First-principles data

r²SCAN gives Ni3Pt7 in C2/m, No. 12 a magnetic moment of 0.49 μ_B/atom.
r²SCAN predicts that Sc2Ru3Cu in R-3m, No. 166 has a magnetic moment of 0.15 μ_B/atom.
r2SCAN+rVV10 gives Hg4MnTe5 in I-4, No. 82 a magnetic moment of 0.00 μ_B/atom.
r²SCAN predicts that MgMn6Sn6 in P6/mmm, No. 191 has a magnetic moment of 0.00 μ_B/atom.
r²SCAN predicts that La10Ga3Ge3 in P-62m, No. 189 has a magnetic moment of 0.04 μ_B/atom.
r²SCAN gives Hf2TiPd in P4/mmm a magnetic moment of 0.00 μ_B/atom.
r²SCAN predicts that Zn2RhO4 in P4_122, No. 91 has a magnetic moment of 0.14 μ_B/atom.
r²SCAN predicts that Ti2NbPd9 in P4/mmm, No. 123 has a magnetic moment of 0.00 μ_B/atom.
r2SCAN+U+rVV10 predicts that AgCrBr4 in P2/m, No. 10 has a magnetic moment of 0.00 μ_B/atom.
r²SCAN predicts that K2LuIrO6 in Fm-3m, No. 225 has a magnetic moment of 0.00 μ_B/atom.
r²SCAN predicts that La6PdAl2 in P-62m, No. 189 has a magnetic moment of 0.00 μ_B/atom.
r2SCAN+U gives Na3FeRh2O6 in C2/m, No. 12 a magnetic moment of 0.00 μ_B/atom.